Task: estimate the LDA result for InS₃ (P1).
Answer: electron band mass 0.35 m_e

Task: estimate the PBEsol result for As₄Rh₄SSe₃ (R3).
Answer: electron band mass 0.42 m_e

Task: estimate the LDA result for K₂Rb₂SSe (P4mm).
Answer: electron band mass 0.29 m_e

Q: What does PBEsol give for Au₂Ba₄OS₇Sr (Cm) (remark: doubtful: the gap is so narrow that the bands may be inverted)?
A: The electron band mass is 0.37 m_e.

Task: estimate the GAM result for CuScSe₂ (P4̄2₁m).
Answer: electron band mass 0.91 m_e

Q: What does r²SCAN give for CsK₂RbS₂ (P4mm)?
A: The electron band mass is 0.33 m_e.

Q: What does HSE06 give for AsBiRb₄Sb₄ (Fmm2)?
A: The electron band mass is 0.74 m_e.

Q: What does HSE06 give for Fr2HfF6 (P-3m1)?
A: The electron band mass is 0.42 m_e.